Calculated properties

1. zircon (ZrSiO4), substitutional La impurity at the Zr site neighboring a H interstitial defect, spin-1/2 center with charge -1 and roughly C1 symmetry: DD-PBE0 on HSE06 geometries (remark: this charge is never the stable one) spin population summed over all H atoms 0.02 electrons, spin population summed over all La atoms 0.00 electrons, spin population summed over all O atoms 0.21 electrons, spin population summed over all Si atoms 0.02 electrons, spin population summed over all Zr atoms 0.75 electrons